First-principles data

When neutral Bi<sub>Sb</sub> (site 2 of 3) in monoclinic BiSb<sub>3</sub>Se<sub>3</sub>Te<sub>3</sub> (space group Cm) (30-atom supercell, referenced to the pure elements) is calculated with PBE+D3(BJ), the E<sub>f</sub> is -0.36 eV.